DFT results

crystal; system; functional; remark; E(+1/0) − EV in terms of the 4H-SiC valence band edge [eV]; energy of the 4H-SiC CBM above the +1/0 transition level [eV]; (+1/0) charge transition level above the VBM of amorphous SiO2 [eV]; EC − Et (+1/0, a-SiO2) [eV]
C dangling bond (backed by three Si, a C adatom over a second-layer C) near the interface of SiO2 on the polar faces of 4H-SiC (model 2); a-SiO2, 0.4 Å from interface 1 with the Si-terminated (0001) face of 4H-SiC; HSE06; "one site in one model; this method missed its lab check"; 2.53; 0.61; 4.79; 2.69